With r²SCAN+U+rVV10, we obtain for AgMnBr3 (space group R-3) an enthalpy of formation of -0.90 eV per atom.
With HSE, we obtain for potassium tetrafluorochlorate(III) (space group I4/mcm, #140) an enthalpy of formation of -1.40 eV per atom.
Calculations on LaNiPH2 (space group P63/mmc) with r²SCAN yield an enthalpy of formation of -0.88 eV per atom.
With r²SCAN, we obtain for RhSbAs (space group P21/c) an enthalpy of formation of -0.48 eV per atom.
Calculations on Ti4ScCN4 (space group R-3m, #166) with r²SCAN yield an enthalpy of formation of -1.81 eV per atom.
Calculations on monoclinic BiLaOS2 with r²SCAN+rVV10 yield an enthalpy of formation of -1.98 eV per atom.
With r²SCAN, we obtain for LiMgN (space group Pnma) an enthalpy of formation of -0.78 eV per atom.
Calculations on Cu4LuSe2I3 (space group P3m1, #156) with HSE yield an enthalpy of formation of -0.77 eV per atom.
With r²SCAN+rVV10, we obtain for Ge7Si5 (space group P31m, #157) an enthalpy of formation of 0.03 eV per atom.
With HSE06+D3, we obtain for ScNaSe2 (space group R-3m, #166) an enthalpy of formation of -1.87 eV per atom.
Calculations on PtBaAs2 (space group Cmcm, #63) with r²SCAN yield an enthalpy of formation of -0.97 eV per atom.
Calculations on Sn2CaSrO6 (space group Imm2, #44) with HSE yield an enthalpy of formation of -2.26 eV per atom.
Calculations on TcSc (space group Pm-3m, #221) with r²SCAN yield an enthalpy of formation of -0.02 eV per atom.
With r²SCAN, we obtain for W3VKO12 (space group R3, #146) an enthalpy of formation of -2.36 eV per atom.
Calculations on BiSnNa2 (space group P4/mmm, #123) with r²SCAN+rVV10 yield an enthalpy of formation of -0.29 eV per atom.
With rev-vdW-DF2, we obtain for HfHg3Cl6 (space group P-1, #2) an enthalpy of formation of -1.25 eV per atom.